Simulation summary

Formula & Symmetry & System & Method & Remark & Result \\
\hline
the reaction CF* → C* + F* on Ru(0001) precovered with 5.9 I per nm² & - & 1.02 nm² cell & harmonic transition-state theory on RPBE//rev-vdW-DF2 & - & log10 of the forward rate constant in s⁻¹ (200 °C) 0.5; log10 of the forward rate constant in s⁻¹ (300 °C) 2.7; log10 of the forward rate constant in s⁻¹ (400 °C) 4.2; log10 of the backward rate constant in s⁻¹ (300 °C, per site at unit coverages) 1.7 \\
alpha-quartz SiO2 & - & complex of substitutional C on the Si site and substitutional S on the O site, charge -1, spin 1/2, about C1 symmetry, nucleus: O with 1 C at 1.36 Å and 1 Si at 1.63 Å, 1.36 Å from the atom with the most spin & hybrid DFT (HSE06) & a lower, rearranged state exists & net p spin on the atom (in its PAW sphere) 0.065 electrons \\
H_i in a-In-Ga-O (In:Ga = 1:2) & - & averaged over samples, Fermi level at EC, chemical potential from ½H2 & hybrid DFT (HSE06) & a learned potential made the glass; the activation energy is too high, to judge by measurements & lowest formation energy plus long-range migration barrier (charge +1) 0.49 eV \\
amorphous In-Zn-O with In:Zn = 1:2 & - & Zn atom (bonded to 4 O; 3.11 Å from the defect) at interstitial H (charge -1; as H on metal; nearest metals In at 1.9 Å, In at 2.0 Å, Zn at 2.8 Å, In at 2.9 Å and Zn at 3.1 Å) & HSE06 on r²SCAN geometries & such values missed their lab check; a learned potential made the glass; usually not the lowest form at this charge & quadrupole coupling C_Q of ⁶⁷Zn 20.8 MHz \\
hydroxylated wz-ZnO ((10-10)) with surface densities of 3.0 terminal OH, 3.0 bridging OH and 3.0 H2O per nm² & - & reaction O-H* + SiCl4 → O-SiCl3* + HCl (first ligand exchange), 1.34 nm² supercell & RPBE//r²SCAN+rVV10 & not checked against measurements; a surface atom is also pulled from its site & reaction energy (from the separated reactants to the separated products) 1.75 eV; desorption energy of the gaseous product 0.22 eV \\
a-Si2N2O (1.7 NH2 nm⁻², 3.4 OH nm⁻², 3.4 NH nm⁻²) & - & etch step (*NH)(*O)SiF2 + HF(g) → (*O)SiF3···*NH2 (HF adding across the Si-N back bond, with a neighbouring group of the surface as the proton's relay; once the site has reacted with 1 HF), on the Si atom with Si–F (1.58, 1.60 Å), Si–O (1.62 Å) and Si–N (1.68 Å) bonds in the starting structure, 1.18 nm² per cell & r²SCAN+rVV10 & its edge-sharing tetrahedra may be unusually reactive; one patch of a glass that a learned potential made; one site of one small amorphous model; the product has a lower form; the surface is metastable, as it has a lower form & length of the new Si-F bond in the product 1.60 Å; length of the new N-H bond in the product (shorter of two) 1.01 Å; length of the new N-H bond in the product (longer of two) 1.11 Å \\
silicon (100) surface in the 2×1 reconstruction with one chlorine atom bonded to each dimer atom & - & surface Cl atom (bonded to Al of the adsorbate; 2.5 Å above the adsorbate-free surface's top heavy atom) beside reacted AlMeCl2 (split into AlCl3 (with Cl from the slab, with no bond to the surface) and CH3 (on Si)), θ = 0.85 nm⁻² & r²SCAN on r²SCAN+rVV10 geometries & other products may be lower & Bader charge of Cl (ground state) -0.79 e; Bader charge of Cl (with the core hole, counting its charge) 0.03 e \\
amorphous Ga-Zn-O with Ga:Zn = 2:1 & - & Ga atom (bonded to 4 O at 1.82 to 1.88 Å) (the 3rd highest in coupling of 4 such), quenched structure 3, no defects & r²SCAN with semicore states & such values missed their lab check; a learned potential made the glass & quadrupole coupling C_Q of ⁷¹Ga -14.0 MHz \\
Pca2₁ ZrO2 with 6.25% Er on cation sites, compensated by vacancies on 1.56% of O sites & - & (111) film, equibiaxial strain +2%, one SQS realization, cell contents Zr30Er2O63 & HSE06 on r²SCAN+rVV10 geometries & not checked against measurements; 4f levels left out & computed band gap (counting any defect levels) 4.91 eV \\
AlN(10-10) passivated with one NH2 group on every outermost Al and one H atom on every outermost N & - & band of the N-C stretch of CH2 bonded to C and N (mixed with the N-C stretch of CH3 bonded to N; 2 modes per cell) at the reacting site after the step N-H* + Hf(NEtMe)4 → N-Hf(NEtMe)3* + HNEtMe, 0.9 nm² surface cell & r²SCAN+rVV10 & the product may have lower forms & mean length of the stretching bonds 1.453 Å \\
clean (110) surface of tungsten & - & C atom (in C8H13Pt; bonded to H and 2 C) of reacted Pt(MeCp)Me3 (split into C8H13Pt (on W) and CH3 (on W)), θ = 0.88 nm⁻² & PBEsol ΔSCF on r²SCAN+rVV10 geometries & not checked against measurements; other products may be lower & core-level C 1s binding-energy shift (relative to C bonded to H, 2 C and Pt in gaseous Pt(MeCp)Me3, a mean over 2 such atoms, after adding the adsorbate-free surface's work function) -1.70 eV \\
V2N & P-31m, #162 & F_i diffusion, direction of maximum diffusivity, which lies in the (001) plane & PBEsol + harmonic transition-state theory on rescaled r²SCAN geometries and vibrations & not checked against measurements; reaching this path from the most stable site may cost more & log10 of the diffusivity in m²/s (100 °C) -12.3; log10 of the diffusivity in m²/s (400 °C) -9.8; log10 of the diffusivity in m²/s (800 °C) -8.6; activation energy of diffusion (Arrhenius slope at 400 °C) 0.42 eV; log10 of the diffusion prefactor D0 in m²/s (400 °C) -6.6 \\